Computed values

1. Mg11Cd4SnTe16 in I-42m, no. 121: HSEsol magnetic moment per atom 0.0 μ_B/atom
2. PdCd8Zn7Sn16Sb32 in P-4: r2SCAN+rVV10 modulus of elasticity in shear 18 GPa, elastic modulus 48 GPa
3. Fe7Co in Im-3m, no. 229: DFT-r2SCAN minimum swap energy ΔE_swap over pairs of unlike atoms -0.07 eV
4. In3VO7 in Cmcm: DFT-HSE06 calculated minimum direct energy gap 2.80 eV, calculated SOC-corrected band gap 2.66 eV